Simulation summary

AgAu4Cu7 (C2/m, #12) | r²SCAN | lightness (L*): 84 | a* value: 2 | b* value: 8 | metric chroma C*ab: 9
Hf2Te3 (P2_1/m, #11) | r²SCAN+rVV10 | lightness (L*): 65 | a* value: 2 | b* value: -4 | metric chroma C*ab: 4